Computed values

According to DFT-r2SCAN, metallic silver has an imaginary dielectric function ε_2 (interband only) at 3 eV of 0.00 and an imaginary dielectric function ε_2 (interband only) at 5 eV of 4.3.
According to DFT-r2SCAN, AgAl₈ [I4/mmm] has an energy width ΔE of the hyperbolic window of 0.00 eV and an average imaginary part of the interband relative permittivity (800–2500 nm) of 89.
At the DFT-r2SCAN level, Nb₃WMo [C2/m] shows a D(E_F) with spin-orbit interaction of 0.73 per eV per atom.
According to DFT-r2SCAN, CsCuGaF₆ [Imma] has a hole mass parallel to the c-axis of 18 m0 and a hole effective mass along [010] of 19 m0.